First-principles data

PET-OMAD-S (machine-learned potential) gives rhombohedral Al$_7$As$_6$Sb (space group #160) a formation energy of -0.37 eV/atom.

LDA+U gives In2FeF4 (space group I4/mmm) a density of states within about 0.2 eV of the Fermi level of 0.494 states/eV per atom, a spin polarisation near the Fermi level of -98.34 % and a largest spin moment on one atom of 3.428 μB.